compound & space group & theory & d_avg (Pt site to first-shell neighbours) [Å] \\
\hline
HfCoPt2Si4 & Pm & PBEsol & 2.715 \\
Pt3Ni3GeSi2 & Pm & PBEsol & 2.683 \\